First-principles data

1. V$_2$PdAuNi$_8$ (P-4m2): PBEsol volume 11.6 Å³/atom
2. Cd3SnTe4 (I-42m), neutral Cd-on-Sn antisite, 32-atom cell, from the pure elements: PBEsol formation energy -0.98 eV